Computed values

CdZn2Sn3S3Se3 (#157) by DFT (PBEsol) → calculated band gap 0.5 eV
CoCuTe4 (P21/c) by DFT (PBEsol) → calculated band gap 0.0 eV
LuYAl2O6 (Imm2), on the lattice of LaYAl2O6 by hybrid DFT (HSE06) → calculated band gap 6.0 eV
InCuPdCo (#216), at the lattice parameters of CoNiCuIn by DFT (r2SCAN) → calculated band gap 0.0 eV
WVSe4 (P-6m2) by DFT (r2SCAN) (remark: doubtful: so small a gap may close between the k-points) → calculated band gap 0.0 eV
KAlSiO4 (P31c) by HSE06@PBE → calculated band gap 6.3 eV
Si2GeSn (P3m1), -1.5% biaxial strain in the (0001) plane by DFT (r2SCAN) (remark: doubtful: the gap is so narrow that the bands may be crossed or inverted) → calculated band gap 0.1 eV
In4GaAlAs6 (P3m1) by RPBE (remark: doubtful: so small a gap may close between the k-points) → calculated band gap 0.0 eV
PbZnS2 (Cm), -1.5% biaxial strain in the (010) plane by PBE0@PBE → calculated band gap 2.2 eV
Ga4AlP4As (Imm2) by PW91 → calculated band gap 1.5 eV
alpha-NaOH (Cmcm), -4.5% uniaxial strain along [010], other dimensions held by HSE06@PBE → calculated band gap 4.7 eV
InSc5N6 (#12) by r2SCAN0 → calculated band gap 2.8 eV
4H-SiC (P63mc), +4.5% biaxial strain in the (0001) plane by DFT (PBEsol) → calculated band gap 1.7 eV [measured: unstrained SiC (4H, P63mc): band gap = 3.26 eV (below 5 K)]
HfAl (P-6m2) by LAK → calculated band gap 0.0 eV
CdI2-type SnSe2 by r2SCAN+rVV10 → calculated band gap 0.9 eV [measured: band gap = 1.0 eV]
AlBNP (#187), pressurized to 1 GPa by PBE+D3(BJ) → calculated band gap 0.7 eV
ordered HgS0.5Se0.5 (#8), +2.4% (010) biaxial strain, out-of-plane dimension fixed by DFT (LDA) → calculated band gap 0.0 eV
Si2CO6 (C2), -1.2% uniaxial strain along [010] by DFT (PBE) → calculated band gap 6.6 eV
TiSi3O8 (C2) by WC → calculated band gap 4.3 eV
epsilon-FeSi-type NiSi, ε_[001] = -1%, uniaxial by vdW-DF-cx → calculated band gap 0.0 eV [measured: unstrained NiSi (Pnma): band gap = 0 eV (metallic, no gap)]
ordered InP0.2As0.8 (#119), +3% uniaxial deformation along [110], cell otherwise fixed by DFT (LDA) → calculated band gap 0.0 eV
ordered In0.25Ga0.25Sc0.5N (#156), P3m1 ordering, 10% unlike pairs by DFT (PBEsol) → calculated band gap 1.3 eV
ordered In0.75Ga0.25P0.75As0.25 (#44), Imm2 ordering, 50% unlike pairs by DFT (PBEsol) → calculated band gap 0.3 eV
MgCd2ZnS4 (P3m1), +0.5% biaxial strain in the (0001) plane by DFT (PBEsol) → calculated band gap 1.5 eV